Q: What does HSE06 hybrid DFT give for Ca2CuF8 (C2/m)?
A: The largest spin moment on one atom is 0.567 μB.

Task: estimate the mBEEF result for Mn$_{2}$BaNP (Cmcm) (at 2.5 GPa) (remark: not the ground state; doubtful: the result may owe much to the strain of another method's geometry).
Answer: largest spin moment on one atom 2.497 μB

Q: What does HSE06 hybrid DFT give for Ge2MnSe4 (C2/m) (spins parallel)?
A: The largest spin moment on one atom is 3.975 μB.

Q: What does WC give for Cu$_{4}$NbHf$_{3}$ (P4/mmm) (remark: doubtful)?
A: The largest spin moment on one atom is 0.154 μB.

Q: What does LDA+U give for SrBiFeZrO6 (R3) (remark: not the ground state)?
A: The largest spin moment on one atom is 4.122 μB.

Task: estimate the PBEsol+SOC result for WMnB (P4/mbm) (remark: doubtful).
Answer: largest spin moment on one atom 0.921 μB

Q: What does CAM-B3LYP give for MnGe$_{4}$S$_{5}$ (I4) (spins ferromagnetic)?
A: The largest spin moment on one atom is 4.511 μB.

Task: estimate the DFT (PBEsol) result for CuNi$_{4}$Nd (Cmmm) (+0.75% biaxial strain in the (001) plane).
Answer: largest spin moment on one atom 2.920 μB and mean in-plane stress, positive in tension 1.786 GPa

Task: estimate the HSE06 hybrid DFT result for Cu2MoBr6 (R-3) (on the lattice of Cu2MoCl6).
Answer: largest spin moment on one atom 1.800 μB

Q: What does HSE06 hybrid DFT give for OsCsBr$_{6}$ (R$\bar{3}$m)?
A: The largest spin moment on one atom is 2.201 μB.

Q: What does r2SCAN meta-GGA give for CrAs2 (Pnn2)?
A: The largest spin moment on one atom is 2.795 μB.

Q: What does LDA+U give for ordered K$_{0.5}$Rb$_{0.5}$UO$_{3}$ (Fm$\bar{3}$m) (+1% uniaxial strain along [111])?
A: The largest spin moment on one atom is 0.853 μB, the energy relative to the unstrained cell is 0.668 meV/atom and the uniaxial stress, positive in tension is 1.367 GPa.

Q: What does TASK give for C$_{10}$H$_{24}$N$_{2}$NiO$_{6}$ (C2) (at 4 GPa)?
A: The largest spin moment on one atom is 1.677 μB.

Task: estimate the HSEsol result for HfVSe3Te (Pm) (spins alternating (001) planes).
Answer: largest spin moment on one atom 1.825 μB

Q: What does SCAN give for CrCdKBr$_{6}$ (P312) (+1% biaxial strain in the (0001) plane, other dimensions held)?
A: The largest spin moment on one atom is 2.966 μB.

Task: estimate the SCAN+rVV10 result for FeSr$_{2}$BaO$_{5}$ (Immm) (spins ferromagnetic) (remark: doubtful: the k-mesh, or the interpolation on it, may be too coarse).
Answer: largest spin moment on one atom 2.454 μB

Q: What does DFT (PBEsol) give for elpasolite TbKCs$_{2}$Cl$_{6}$?
A: The largest spin moment on one atom is 5.857 μB.

Q: What does r²SCAN+D3(BJ) give for beta-oxygen?
A: The largest spin moment on one atom is 0.659 μB.

Task: estimate the DD-r²SCANH result for C4H12CuN2O4 (P21/c).
Answer: largest spin moment on one atom 0.770 μB

Task: estimate the HISS result for CuOF (C2/m).
Answer: largest spin moment on one atom 0.448 μB

Task: estimate the HSE06 hybrid DFT result for ordered Hf$_{0.5}$Ti$_{0.5}$TaO$_{4}$ (P2/m).
Answer: largest spin moment on one atom 0.915 μB

Task: estimate the DFT-LDA result for C16H24I4CuN2 (C2).
Answer: largest spin moment on one atom 0.315 μB

Task: estimate the HSE06 hybrid DFT result for FePS$_{4}$ (C2/m) (remark: doubtful: the run may have ended in a false, metastable or unconverged electronic or spin state).
Answer: largest spin moment on one atom 1.166 μB

Q: What does mBEEF give for Sr2OsRhO6 (R-3)?
A: The largest spin moment on one atom is 1.889 μB.